[HISS] oxygen vacancy near the SiO₂/Si(111) interface, interface 2, depth 2.2 Å into a-SiO₂, 2 silicon neighbors (remark: one site in one model; shallow levels aren't counted): thermodynamically stable charge state across the entire band gap of Si = 0.00 e
[r²SCAN with HSE06 band edges] tetragonal InAlP₂ (space group P-4m2, tetragonal), point defect Tiᵢ (remark: a lower state may be missing; a charge may not be stable): ZPL (e⁻ capture at q = +2) = 1.41 eV, relaxation energy for electron capture in charge state +2 = 0.63 eV, emission bandwidth at 300 K for electron capture by a center of charge +2 = 0.43 eV
[HSE06] monoclinic ZrO2 (space group P21/c), interstitial Zr, net spin 1 μB at charge +1 and 0 μB at charge 0 (remark: such energies were too low in their lab check): classical (Franck-Condon) emission energy for radiative electron capture at charge +1 = 0.16 eV, vertical optical ionization energy, electron to the conduction band, initial charge state 0 = 1.36 eV
[r²SCAN+rVV10] α-cristobalite SiO₂(101) surface with 4.9 single silanol groups/nm², reaction O-Sn(NMe2)2(OH)* + H2O → O-Sn(NMe2)(OH)2* + HNMe2 (co-reactant's ligand exchange; following O-H* + Sn(NMe2)4 → O-Sn(NMe2)3* + HNMe2 and then O-Sn(NMe2)3* + H2O → O-Sn(NMe2)2(OH)* + HNMe2; the grafted Sn is bonded to one O of the surface), A_cell = 1.63 nm²: lower limit for the imaginary reaction-coordinate frequency of the activated complex = 403 cm^-1
[LAK on r²SCAN geometries] amorphous GaZnO_x (Ga/Zn = 5/1), O atom (bonded to 3 Ga at 1.85 to 2.06 Å) (the lower in coupling of 2 such), melt-quench model no. 6, without defects (remark: such values missed their lab check; a learned potential made the glass): ¹⁷O quadrupole coupling C_Q (eQV_zz/h) = 4.28 MHz
[r2SCAN] amorphous Ga-Zn oxide (Ga:Zn = 2:1), O atom (bonded to 2 Ga and 1 Zn; 2.85 Å from the defect) at an O vacancy holding one H (charge -1; as H on metal; the missing O was bonded to 2 Ga and 2 Zn; nearest metals Ga at 1.6 Å, Ga at 2.1 Å, Zn at 2.4 Å, Zn at 3.3 Å and Zn at 3.4 Å) (remark: such values missed their lab check; a learned potential made the glass; metals trap two of the electrons; includes a lasting rearrangement of the glass): ¹⁷O quadrupole coupling C_Q (eQV_zz/h) = 5.41 MHz, ηQ = 0.70
[HSE06] antiferrodistortive SrTiO₃, point defect Ag_Ti, charge -2, spin 1/2, about Ci symmetry, nucleus: Ag with 6 O at 2.07 to 2.24 Å, part of the defect and with the most spin (remark: some of the distortion may be the host's own): site spin magnetisation (Voronoi-cell integration) = 0.555 electrons, s-projected spin magnetization within the atom's PAW sphere = -0.002 electrons, PAW-sphere p spin population of the atom = -0.004 electrons, Nd↑ − Nd↓ in the atom's PAW sphere = 0.569 electrons
[r2SCAN] Sc at the Σ5 (001) twist grain boundary in fcc Cu, 1.56 solute atoms per nm² (remark: this method missed its lab check): segregation energy at the most favorable segregation site, referenced to the lowest-energy bulk Cu site (negative means segregation is favorable) = -0.70 eV
[HSE06] zinc blende GaAs, Si_Ga-N_As complex, charge 0, spin 1/2, about Cs symmetry, nucleus: Ga with 4 As at 2.44 to 2.51 Å, 4.3 Å from the atom with the most spin, mean of 2 alike (remark: this charge is never the stable one; probably depends on the cell's size; rough, as it's sensitive to the k-mesh; the isotropic part lacks core polarization): ⁶⁹Ga A-tensor eigenvalue of least magnitude = 210 MHz, intermediate-magnitude principal value of the ⁶⁹Ga hyperfine tensor = 212 MHz, largest-magnitude principal value of the ⁶⁹Ga hyperfine tensor = 225 MHz
[ωB97X-D3(BJ)] the gas-phase ligand exchange Mo(CH3)3Cl2 + Al(CH3)3 → Mo(CH3)4Cl + Al(CH3)2Cl: ΔSr(T = 298 K, P = 1 bar) = -3.9 J/(mol K), change in zero-point energy on reaction = 6.2 kJ mol⁻¹
[r²SCAN with a full core hole] amorphous InGaO_x (In/Ga = 2/1), O atom (neighbours In at 2.02 Å (which has 6 O), In at 2.07 Å (5 O), In at 2.14 Å (6 O)), pristine, quenched model 2, 1 eV broadening, energies calibrated against the measured ZnO peak (remark: not checked against measurements; a learned potential made the glass): O K-edge XAS peak cross-section (1st of 3 peaks) = 1.26 Mb, X-ray absorption cross-section σ at the 2nd of 3 O K-edge peaks = 0.70 Mb, absolute height of the 3rd of 3 oxygen K-edge absorption peaks = 0.63 Mb
[r²SCAN+rVV10] one F guest atom on suspended monolayer graphene with a V2 vacancy in which the 4 rim carbons are replaced by N, as landed: distance from the midplane of the sheet = 1.74 Å, QTAIM charge of F = -0.59 e, magnetic moment in the PAW sphere of F = 0.05 μB, shortest guest–sheet F–C distance = 1.47 Å, maximum atomic displacement Δr_max within the membrane = 0.79 Å
[HSE06] wurtzite BeO, point defect Agᵢ, in the lowest-lying minimum on its diffusion path (remark: a rival form or path lies close; the supercell may bias an open shell's anisotropy; not checked against measurements): minimum principal component of the elastic dipole tensor for q = 0 (positive = expansive) = 31.0 eV, intermediate eigenvalue of the elastic dipole tensor in charge state 0 (positive for lattice expansion) = 31.4 eV, highest principal component of the elastic dipole tensor, P_max (charge state 0, positive for expansion of the host) = 42.1 eV
[RPBE//rev-vdW-DF2] bond-breaking step BH₃* → BH₂* + H* on boron-precovered iridium (211), 3.7 B nm⁻², slab cell with a surface area of 1.09 nm² (remark: a bond is so stretched that an adsorbate may be little more than its pieces; an adsorbed state may be short-lived; no saddle was found on the path; the top lies below the separated reactants or products): forward barrier on the proposed reaction coordinate, measured from the adsorbed reactant = 0.13 eV
[HSE06 ΔSCF on r²SCAN+rVV10 geometries] hydroxylated (-111) face of monoclinic-phase HfO₂ bearing 2.3 terminal and 2.3 bridging OH groups per square nanometer, surface Hf atom (bonded to 6 O, and to N of the adsorbate; 1.5 Å below the adsorbate-free surface's top heavy atom) beside the adsorbed product of the step O-Ta(NtBu)(NEt2)2* + H2O → O-Ta(NtBu)(NEt2)(OH)* + HNEt2 (earlier: Ta(NtBu)(NEt2)3 binds at O-H and loses NEt2 as HNEt2), adsorbate coverage of 0.76 per nm² (remark: its lab check passed, but had no case like this; its calibration, in a metal, may not carry over; the product may have lower forms; less sure for a transition metal in a compound): EB(Hf 4f7/2) (adsorbate-free surface E_vac = 0, calibrated to one experimental line) = 21.22 eV
[r²SCAN+rVV10] Br-covered Al(100) at a coverage of 3.1 Br atoms/nm², starting from the clean surface, 1.27 nm² slab cell (remark: a rebuilt layer, which a real surface needn't reach; from a provisional projection): ICOHP(Br-Al), mean for added Br bonded to 2 Al = -3.72 eV, mean BO(Br–Al) by ICOBI, added Br bonded to 2 Al = 0.53
[HSE06 ΔSCF on r²SCAN+rVV10 geometries] hydroxyl-covered (0001) face of alpha-Al₂O₃ bearing 15.3 bridged OH groups per square nanometre, W atom (in a molecule with no bond to the surface; bonded to 4 N) of intact adsorbed W(NtBu)2(NMe2)2, adsorbate coverage of 0.73 per nm² (remark: not checked against measurements; less sure for a transition metal in a compound): core-level W 4f7/2 binding-energy shift (relative to W bonded to 4 N in gaseous W(NtBu)2(NMe2)2) = -0.60 eV
[rev-vdW-DF2] GaSe-like AlSe monolayer supported on a polar α-In₂Se₃-like Ga₂Se₃ monolayer, 1×1 on 1×1 cells, the polar layer strained to fit, as the polar layer's dipole switches from away from GaSe-type AlSe to toward it (remark: not checked against measurements; sensitive to the choice of valence shells): change in areal energy density = 0.92 meV/Å²
[HISS] nitrogen-vacancy–fluorine complex near the interface of Si₃N₄-capped polar Al₀.₂₅Ga₀.₇₅N, 1.2 Å into the a-Si₃N₄ layer from interface 1 with the (0001) metal face of Al₀.₂₅Ga₀.₇₅N (remark: one site in one model; a metastable level in HSE06; the same calculation in HSE06 missed its lab check): (+2/+1) charge transition level above the VBM of Al₀.₂₅Ga₀.₇₅N = 3.15 eV, (+1/0) charge transition level above the VBM of Al₀.₂₅Ga₀.₇₅N = 2.71 eV
[PBEsol] N diffusion along the Σ13 (31-40)[0001] symmetric tilt grain boundary in hcp Ru (remark: the same calculation in r2SCAN missed its lab check): sum of migration energy along [0001] and any defect formation energy = 0.58 eV, sum of migration energy along [5-720] and any defect formation energy = 1.91 eV, minimum activation energy over directions, referenced to bulk diffusion = -0.48 eV, ΔQ + E_seg for the direction of lowest activation energy, with ΔQ = Qgb − Q_bulk = -2.06 eV
[transition-state theory with Eckart tunneling on ωB97M-V//ωB97X-D3(BJ)] the gas-phase ligand exchange Ta((CH3)3CN)(N(CH3)2)3 + SiH2Cl2 → TaH((CH3)3CN)(N(CH3)2)2 + SiHCl2N(CH3)2 (remark: not checked against measurements): log10 k_HPL at 100 °C (k in cm³/molecule/s) = -19.3, log10 k_HPL at 200 °C (k in cm³/molecule/s) = -18.6, log10 k_HPL at 300 °C (k in cm³/molecule/s) = -18.1, log10 k_HPL at 400 °C (k in cm³/molecule/s) = -17.7
[PBEsol] VC (space group Fm-3m), in tension along [100], other stresses relaxed (remark: the same calculation in r2SCAN missed its lab check; in r2SCAN an instability sets in before the peak): ideal strength in tension (first peak of the true stress vs. strain curve) = 43.0 GPa
[LAK on r²SCAN geometries] amorphous In-Ga-Zn oxide (In:Ga:Zn = 2:3:1), O atom (bonded to 3 Ga at 1.92 to 1.95 Å), defect-free, quenched sample 6 (remark: such values missed their lab check; a learned potential made the glass): ¹⁷O quadrupole coupling C_Q (eQV_zz/h) = 4.93 MHz
[HSE06] amorphous InGaZnO₄ capped with amorphous Al₂O₃, O atom (bonded to 1 Ga at 1.90 Å, 1 Zn at 1.97 Å and 2 In at 2.15 to 2.25 Å; 3.2 Å from the defect's centre; 7.0 Å into the amorphous InGaZnO4 from the other interface) at an O vacancy with added 2 H (charge +2; 6.8 Å into the amorphous InGaZnO4 from the interface) in a stack (remark: one small model of the interface; includes a wider rearrangement of the stack; atoms move off their sites): IAO partial charge on O in the ground state = -0.95 e
[r²SCAN+rVV10//rev-vdW-DF2] the reaction AlH(CH3)2* → Al(CH3)2* + H* on Al-terminated NiAl(100) (remark: this method puts whole depositions too far uphill): energy of reaction with all species adsorbed separately = -0.07 eV
[r²SCAN+rVV10] O-covered Au(111) at a coverage of 1.1 O atoms/nm², starting from the clean surface, reaction 1/2 O2(g) → O(surface), 0.87 nm² slab cell (remark: this method missed its lab check): integral reaction energy at this coverage, averaged from zero coverage = -0.20 eV
[RPBE//rev-vdW-DF2] the reaction H2* → 2 H* on Al-terminated γ-TiAl(110) precovered with 4.4 N(CH3)2 per nm², 1.37 nm² cell (remark: the saddle is mainly another motion than the bond's breaking; it binds differently on the clean surface): transition-state energy relative to that on the clean surface, both referenced to the gas phase = -0.15 eV
[RPBE on rescaled r²SCAN geometries] tetragonal Ta (space group P4₂/mnm, tetragonal), point defect Bᵢ, ground-state site, B–Ta coordination number 7, boron uptake from B₂H₆ with H₂ evolution (remark: the same calculation in r2SCAN missed its lab check on heats of solution): solution energy without ZPE correction = -0.23 eV, energy of dissolution (r2SCAN ZPVE included) = -0.56 eV
[harmonic transition-state theory on rev-vdW-DF2] reaction Ti(N(CH3)2)3(Cp)* → Ti(N(CH3)2)3* + (Cp)* on Si-terminated C54-TiSi2(111) precovered with 2.8 (Cp) per nm², slab cell with a surface area of 1.82 nm² (remark: this method missed its lab check on clean surfaces' barriers; may be too fast, as any rise to the separated fragments isn't counted): log10 of the forward rate constant in s⁻¹ at 200 °C = -18.1, log10 of the forward rate constant in s⁻¹ at 300 °C = -13.0, log10 of the forward rate constant in s⁻¹ at 400 °C = -9.4, log10 of the reactive sticking coefficient at 300 °C, neglecting site blocking by the layer = -25.5
[HSE06 on r²SCAN geometries] cubic Si (space group Fd-3m, cubic), Au substituting for Si at the vacancy-type Frank partial dislocation, Burgers vector 1/3⟨111⟩, line along ⟨110⟩, fault plane (111), core structure: 5/7 ring, with every atom fourfold, one defect per 15.4 Å of line (remark: not checked against measurements): thermodynamically stable defect charge state at the core, midgap Fermi level = -1 e, most stable charge state in the bulk with the Fermi level at mid-gap = 0.00 e, Fermi level above the bulk VBM at which the defect at the core changes between charge states 0 and -1 = 0.35 eV, +1/0 charge-state transition energy in the bulk crystal, away from the dislocation, referenced to the bulk valence band edge = 0.26 eV, 0/-1 charge-state transition energy in the bulk crystal, away from the dislocation, referenced to the bulk valence band edge = 0.67 eV
[r²SCAN+rVV10] single CuInP₂S₆-type layer of CuBiP₂S₆, uniform polarization reversal at fixed lattice, starting with the dipole pointing up, s is the path length over all atoms (remark: not checked against measurements): energy relative to the start at s = 0.3 Å = 33.1 meV per 10-atom cell, energy relative to the start at s = 0.69 Å = 123.9 meV per 10-atom cell, energy relative to the start at s = 0.99 Å = 170.3 meV per 10-atom cell, energy relative to the start at s = 1.39 Å = 186.7 meV per 10-atom cell, energy relative to the start at s = 1.73 Å = 186.4 meV per 10-atom cell, energy relative to the start at s = 2.01 Å = 176.5 meV per 10-atom cell
[DD-r²SCAN] wurtzite AlN (space group P6₃mc, hexagonal), O_N-Ca_Al complex, charge-state-specific ground-state geometry (remark: not checked against measurements): V_rel (q = +1, EF = VBM) = 10.3 Å³, ΔV_rel (q = +1, EF = EC) = 17.3 Å³, biaxial strain coefficient of the formation energy ((001) plane, tensile strain positive) in charge state +1, Fermi energy at the valence-band maximum = -159 meV/%, strain derivative of the defect formation energy for uniaxial stress along [100] (tensile strain positive), charge state +1, EF at the VBM, minimum over defect orientations = -71 meV/%, maximum strain derivative of the defect formation energy over orientations, uniaxial tension along [100], charge state +1, Fermi level at the VBM = -32 meV/%